DFT results

- HfVGe (space group P4/nmm), (001) surface, 21.6 Å film: LDA (remark: doubtful: it includes the strain energy of another functional's geometry) surface energy 2.45 J/m2
- In2GaP2Sb (space group I-4m2), (100) surface, 4.2 Å film: PET-MAD-S 1.6+D3(BJ) (machine-learned potential) surface energy 0.60 J/m2
- W3Mo3Al2 (space group R32), (10-10) surface, 6.0 Å film: EAM (force field) surface energy 1.88 J/m2
- CaPd2PAs (space group I4mm), (100) surface, 4.2 Å film: rMS-RPBEl (remark: doubtful: it includes the strain energy of another functional's geometry) surface energy 0.75 J/m2
- AgAl3 (space group Pmmn), (100) surface, 5.8 Å film: vdW-DF-cx (remark: doubtful: it includes the strain energy of another functional's geometry) surface energy 1.23 J/m2
- HgAs2 (space group P-3m1), (10-11) surface, 5.6 Å film: LDA (remark: doubtful: it includes the strain energy of another functional's geometry) surface energy 0.55 J/m2
- Zr4N5 (space group I4/m), (100) surface, 10.8 Å film: HSE06 (remark: doubtful: it includes the strain energy of another functional's geometry) surface energy 1.38 J/m2
- ilmenite-type CaSnO3, (10-11) surface, 13.6 Å film: SevenNet-0 (machine-learned potential) surface energy 1.22 J/m2
- BeTl2GeTe4 (space group I-42m), (001) surface, 6.5 Å film: PET-OMat-S (machine-learned potential) surface energy 0.37 J/m2
- YHfCoAs2 (space group P63mc), (11-20) surface, 8.0 Å film: HSE06 (remark: doubtful: it includes the strain energy of another functional's geometry) surface energy 1.71 J/m2
- V2Rh3 (space group Immm), (110) surface, 6.5 Å film: PBEsol surface energy 2.47 J/m2
- Zr2W2C3 (space group R-3m), (11-20) surface, 7.8 Å film: HSE12s (remark: doubtful: it includes the strain energy of another functional's geometry) surface energy 3.18 J/m2
- IrBiP (space group P21/c), (110) surface, 8.6 Å film: r2SCAN surface energy 1.30 J/m2
- La2AgSi3 (space group P-6m2), (11-20) surface, 4.2 Å film: LDA (remark: doubtful: it includes the strain energy of another functional's geometry) surface energy 1.31 J/m2
- ScIrO4 (space group P21/c), (001) surface, 10.6 Å film: HISS+SOC (remark: doubtful: it includes the strain energy of another functional's geometry) surface energy 1.38 J/m2
- Co2Pt2Ni5 (space group C2/m), (100) surface, 10.2 Å film: r2SCAN+rVV10 (remark: doubtful: it includes the strain energy of another functional's geometry) surface energy 2.90 J/m2
- Rb2AsOF5 (space group I4mm), (100) surface, 8.9 Å film: PBEsol+D3(BJ) (remark: doubtful: it includes the strain energy of another functional's geometry) surface energy 0.31 J/m2
- Pb2SnSSe2 (space group Imm2), (100) surface, 4.2 Å film: PET-MAD-S 1.6 (machine-learned potential) surface energy 0.19 J/m2
- Ta4NbMo5 (space group P4/mmm), (110) surface, 4.5 Å film: MACE-MPA-0 (machine-learned potential) surface energy 2.49 J/m2
- TlCrVI6 (space group P312), (11-20) surface, 14.2 Å film: HISS (remark: doubtful: it includes the strain energy of another functional's geometry) surface energy 0.18 J/m2
- BaInP (space group Pnma), (100) surface, 11.4 Å film: PBEsol surface energy 0.82 J/m2
- HfZr2 (space group P6/mmm), (10-10) surface, 8.6 Å film: SevenNet-0 (machine-learned potential) surface energy 1.37 J/m2
- AlB2N2P (space group I-4m2), (100) surface, 7.4 Å film: r2SCAN surface energy 1.55 J/m2
- BaAuZnIn (space group R3m), (11-20) surface, 4.5 Å film: PET-MAD-S 1.6 (machine-learned potential) surface energy 0.70 J/m2
- Ta5Nb2Ni6 (space group R-3m), (10-11) surface, 12.5 Å film: r2SCAN surface energy 2.91 J/m2
- MgZn4O5 (space group Immm), (010) surface, 6.4 Å film: LDA (VWN) (remark: doubtful: it includes the strain energy of another functional's geometry) surface energy 1.04 J/m2
- Ta2NbRu (space group Fm-3m), (110) surface, 11.3 Å film: HISS+SOC (remark: doubtful: it includes the strain energy of another functional's geometry) surface energy 2.89 J/m2
- YRu4P2 (space group P42/mnm), (001) surface, 3.7 Å film: vdW-DF2 (remark: doubtful: it includes the strain energy of another functional's geometry) surface energy 1.61 J/m2
- Ta2Ir2AlSb (space group I-42d), (110) surface, 8.6 Å film: PBEsol surface energy 2.36 J/m2
- AgPbAsS3 (space group P21/c), (001) surface, 10.8 Å film: TM (remark: doubtful: it includes the strain energy of another functional's geometry) surface energy 0.32 J/m2
- RuGeSi (space group P4/nmm), (001) surface, 5.4 Å film: r2SCAN surface energy 1.20 J/m2
- MgCdZnTe3 (space group Imm2), (010) surface, 11.2 Å film: HISS (remark: doubtful: it includes the strain energy of another functional's geometry) surface energy 0.31 J/m2